Simulation summary

## Pt2InSb (space group P-6m2), face: (0 0 1)
DFT-r2SCAN results
surface energy of the lowest termination of (001): 0.68 J/m²
work function of the lowest termination of (001): 4.84 eV

## ordered Hf0.5Ti0.5C (space group R-3m), face: (0 0 1)
DFT-r2SCAN results
surface energy of the lowest termination of (001): 2.93 J/m²
work function of the lowest termination of (001): 4.56 eV

## LaAl2Ge2 (space group P-3m1), face: (0 0 1)
r2SCAN+rVV10 results
surface energy of the lowest termination of (001): 0.98 J/m²

## bixbyite Sc2O3
r2SCAN+rVV10 results
surface energy of the lowest termination of (001): 2.354 J/m²